HSE06+D3(BJ) run on HfZrSe2Te2 in P3m1, no. 156, Nb_Zr defect (site 1 of 2), substitution level 1/6 finished: D(E) averaged from about 0.4 eV below to about 0.4 eV above E_F = 0.243 states/eV per atom
optB88-vdW run on LaIrSbO in P4/nmm, neutral Sb-on-Ir antisite, 32-atom cell finished: D(E) averaged from about 0.4 eV below to about 0.4 eV above E_F = 0.314 states/eV per atom
hybrid DFT (HSE06) run on Y2FeCo3Si4 in P-4m2, neutral Co vacancy (site 3 of 3), 40-atom cell finished: D(E) averaged from about 0.4 eV below to about 0.4 eV above E_F = 0.303 states/eV per atom
r2SCAN+SOC run on LaRh2Zn5 in Immm, no. 71, In_Zn defect (9-fold site), substitution level 1/20 finished: D(E) averaged from about 0.4 eV below to about 0.4 eV above E_F = 0.455 states/eV per atom
r2SCAN+rVV10 run on cubic FeZrF6 (remark: doubtful: the run may have ended in a false, metastable or unconverged electronic or spin state) finished: D(E) averaged from about 0.4 eV below to about 0.4 eV above E_F = 0.502 states/eV per atom
DFT (r2SCAN) run on Ca2YAu3 in C2/m, no. 12, Hf_Y defect, substitution level 1/4 finished: D(E) averaged from about 0.4 eV below to about 0.4 eV above E_F = 0.551 states/eV per atom
r2SCAN+rVV10 run on V3C2 in Cmcm, no. 63 finished: D(E) averaged from about 0.4 eV below to about 0.4 eV above E_F = 0.473 states/eV per atom
HSE12s run on Ni4AgAl5 in P4/mmm finished: D(E) averaged from about 0.4 eV below to about 0.4 eV above E_F = 0.254 states/eV per atom
DFT (PBEsol) run on MgLa2Zn3 in P4/mmm finished: D(E) averaged from about 0.4 eV below to about 0.4 eV above E_F = 0.761 states/eV per atom
hybrid DFT (HSE06) run on BaAuZn2Si in I4mm, no. 107, Cd_Zn defect, substitution level 1/10 finished: D(E) averaged from about 0.4 eV below to about 0.4 eV above E_F = 0.313 states/eV per atom
DFT (r2SCAN) run on Pt2Cu2Al in R-3m, neutral Cu-on-Al antisite, 35-atom cell finished: D(E) averaged from about 0.4 eV below to about 0.4 eV above E_F = 0.519 states/eV per atom
AM05 run on Sc10Sb3Te3 in P-62m, no. 189 finished: D(E) averaged from about 0.4 eV below to about 0.4 eV above E_F = 0.829 states/eV per atom